## NdAu2Al2(103) (P4/nmm, #129)
r2SCAN results
surface energy: 1.27 J m-2

## PrRh2Ge2(104) (I4/mmm, #139)
r2SCAN results
surface energy: 1.33 J m-2

## FeSbTe (P21/c), (001) surface, no spin
r2SCAN results
surface energy: 0.92 J m-2

## BaCu2S2 (I41/amd), (101) surface
r2SCAN results
surface energy: 0.45 J m-2

## Pr2BiO2(105) (I4/mmm, #139)
r2SCAN results
remark: perhaps lowered by a distortion
surface energy: 0.95 J m-2

## Co6AlSi(113) (P4/mmm, #123)
r2SCAN results
surface energy: 2.38 J m-2

## Co(111) (Fm-3m, #225)
r2SCAN results
surface energy: 2.41 J m-2
expt.: Co (Fm-3m): mean surface energy 2.282 J/m² (high temperature, near melting point)

## cubic pyrochlore Ca2Nb2O7(211)
r2SCAN results
surface energy: 1.74 J m-2

## stannite Cu2HgSiTe4(001)
r²SCAN+rVV10 results
surface energy: 0.45 J m-2

## Cu2CdIn2Se5(011) (C2221, #20)
r2SCAN results
surface energy: 0.40 J m-2

## Sc5Ge3(10-10) (P63/mcm, #193)
r2SCAN results
surface energy: 1.59 J m-2

## Y2Ga7 (C2/m), (10-1) surface
r2SCAN results
surface energy: 0.88 J m-2